Calculated properties

r²SCAN run on monoclinic NbPdNi2Si4 (Pm) finished: reflectance at 589 nm = 50.33 %, refractive index at 589 nm = 3.459, extinction coefficient at 589 nm = 2.823, refractive index at 193 nm = 2.019, extinction coefficient at 193 nm = 2.481